Computed values

ωB97M-V/C-PCM//B3LYP-D4 predicts that HF + GeHF₂(GeH₃) → GeF₃(GeH₃) + H₂ (in water) (pure water as a continuum only, non-dissociated solutes at 1 mol/L) (remark: checked against only a few measurements) has a ΔG_rxn at 25 °C of -47.1 kJ/mol.
RPBE//rev-vdW-DF2 gives the cleavage reaction N₂H₄(a) → 2 NH₂(a) on the NH-covered Ir(111) facet (7.8 NH per square nanometre) (surface cell area 1.03 nm²) (remark: the barrier may be too high, as the path starts above the reactants' lowest state; the layer rearranges into a higher form than its reference, and a lower one may exist) a transition-state energy relative to the separately adsorbed products of 1.50 eV and a difference in gas-referenced transition-state energy between the covered and clean surfaces (covered − clean) of 1.57 eV.
r²SCAN-D4//ωB97X-D3(BJ) gives the gas-phase dissociative electron attachment e⁻ + GeF3(NH2) → GeF3⁻ + NH2 (remark: not checked against measurements) a thermodynamic threshold energy at 0 K of -0.01 eV.
r²SCAN+rVV10 predicts that the etch step *PtCl3 + *Cl → PtCl4(g) (the Pt is an adatom, and takes Cl from the terrace) on Pt(111) with 5.6 Cl per nm² on its terrace (1.07 nm² cell) (remark: not checked against measurements; its electronic state is in doubt) has a reaction energy to the adsorbed products, before desorption of 0.12 eV and a reaction energy, final state the adsorbed product in its most stable form found of -0.05 eV.